The (001) surface of KNaTe (potassium sodium telluride) (#62) (18.8 Å film) was studied in GGA-PBEsol, where its ionization potential equals 3.6 eV. CsRbNaScF6 (#216) was studied in GGA-PBEsol, where its shear modulus (Hill average) equals 22.49 GPa, its Young's modulus (Hill average) equals 56.83 GPa, its highest zone-centre vibration of the computed cell equals 493.0 cm⁻¹ and its energy of mixing from Rb2NaScF6 and Cs2NaScF6 in the Fm-3m structure equals 2.464 meV/atom. Within AM05, Cs3La2LuS6 (cesium lanthanum lutetium sulfide) (#12) (remark: doubtful: it includes the strain energy of another functional's geometry) is found to have a formation energy of -1.8 eV per atom. Within GGA-PBE, the (010) surface of Ge2BiSbTe5 (Cm) (12.3 Å film) is found to have a mean distance to the nearest neighbour of 2.823 Å, a distance between the film's outermost nuclei of 9.926 Å and a shortest distance between two atoms of 2.765 Å.